* orthorhombic As$_2$O$_3$ [Fdd2], gap: HSE06, wavelength: 589, thickness: 500: r²SCAN+rVV10 with independent particles and HSE06's gap, at long wavelengths long-wave refractive index by independent particles 1.83, long-wave birefringence by independent particles 0.102 [experiment: As2O3 (claudetite): refractive index = 1.92 (at 589 nm, anisotropic crystal); As2O3 (claudetite, P21/c): size of the birefringence = 0.14 (greatest minus least index)]
* monoclinic BiGaO$_3$ [Cm], gap: HSE06, wavelength: 589, thickness: 500: r²SCAN+rVV10 with independent particles and HSE06's gap, at long wavelengths long-wave refractive index by independent particles 2.24, long-wave birefringence by independent particles 0.133
* trigonal Ta$_3$SI$_7$ [P3m1], gap: HSE06, wavelength: 808, thickness: 500: r²SCAN+rVV10 with independent particles and HSE06's gap, at long wavelengths long-wave refractive index by independent particles 2.85, long-wave birefringence by independent particles 0.315
* TlCa2TaO6 [P21/c], gap: HSE06, wavelength: 589, thickness: 500: r²SCAN+rVV10 with independent particles and HSE06's gap, at long wavelengths long-wave refractive index by independent particles 2.10, long-wave birefringence by independent particles 0.034
* Ba5Ta4O15 [P-3m1], gap: G0W0, wavelength: 589, thickness: 500: r²SCAN with independent particles and G0W0's gap, at long wavelengths long-wave refractive index by independent particles 2.02, long-wave birefringence by independent particles 0.075
* rhombohedral RbRuBr$_6$ [R$\bar{3}$m], gap: HSE06, wavelength: 589, thickness: 500: r²SCAN+rVV10 with independent particles and HSE06's gap, at long wavelengths long-wave refractive index by independent particles 2.87, long-wave birefringence by independent particles 0.177
* hexagonal Si [P6$_1$22], gap: HSE06, wavelength: 589, thickness: 500: r²SCAN with independent particles and HSE06's gap, at long wavelengths long-wave refractive index by independent particles 3.17, long-wave birefringence by independent particles 0.021 [experiment: Si (Fd-3m): refractive index = 3.49 (median index)]
* tetragonal Na$_3$PSe$_4$ [P$\bar{4}$2$_1$c], gap: G0W0, wavelength: 365, thickness: 500: r²SCAN with independent particles and G0W0's gap, at long wavelengths long-wave refractive index by independent particles 2.11, long-wave birefringence by independent particles 0.008